intermetallic YZnAl₂ (space group Cmcm); r²SCAN; average interband dielectric loss factor ε″ over the 800–2500 nm band: 36
Fe₃Li₂SbO₈ (space group P6₃mc); r²SCAN+U; mean Bader effective charge Q_B of Li: 0.90 e; mean Bader effective charge Q_B of Fe: 1.92 e; mean Bader effective charge Q_B of Sb: 3.03 e; mean Bader effective charge Q_B of O: -1.32 e
intermetallic LaMg₂Cu₂ (space group C2/m); r²SCAN; La 5d electron count per atom (filled states): 2.7; DOS-weighted average of E − E_F over occupied La 5d states: -1.92 eV; La 4f electron count per atom (filled states): 0.2; DOS-weighted average of E − E_F over occupied La 4f states: -1.60 eV; Cu 3d electron count per atom (filled states): 9.8; DOS-weighted average of E − E_F over occupied Cu 3d states: -3.30 eV
C₁₂H₁₄N₂O₃ (space group P1̄); r²SCAN+rVV10; volume per atom: 8 Å³ per atom
intermetallic ZrCo₂Pt (space group P4/mmm); r²SCAN; avg. spin mag. moment per Co (own + induced): 0.90 μ_B
intermetallic MgPt₂Al₂ (space group Pmmn); r²SCAN; Pt 5d contribution to N(E_F) in states per eV per Pt atom: 0.31; Al 3p contribution to N(E_F) in states per eV per Al atom: 0.47
La8SiAs3Te4 (space group R-3m); r²SCAN+rVV10; density of states at the Fermi level with spin-orbit coupling: 0.42 per eV per atom
intermetallic LaPd₄Bi₄ (space group I4/m); r²SCAN+rVV10; closest Pd–Bi contact distance: 2.72 Å; closest La–Pd contact distance: 3.09 Å